Simulation summary

| Formula | Space group | Method | Result |
|---|---|---|---|
| PbB2S4 | Cccm, #66 | r2SCAN shifted to the HSE06 gap | n_a(589 nm) 2.69; real part of the refractive index for E ∥ b at 589 nm 2.80; c-axis refractive index at 589 nm 2.78 |
| Cs2Hg3Se4 | Ibam | r2SCAN+rVV10 shifted to the HSE06 gap | n_a(589 nm) 2.71; real part of the refractive index for E ∥ b at 589 nm 2.58; c-axis refractive index at 589 nm 2.69 |
| Cs2LaLuS4 | P-3m1 | r2SCAN+rVV10 shifted to the HSE06 gap | ordinary refractive index at 589 nm 2.30; c-axis refractive index at 589 nm 2.23 |
| silver aluminum sulfide Ag9AlS6 | P1, #1 | r2SCAN shifted to the HSE06 gap | index of refraction at 55° to the a-axis for a wavelength of 589 nm 2.98; n (λ = 589 nm, E at 65° to b) 3.01; n (λ = 589 nm, E at 26° to b) 3.10 |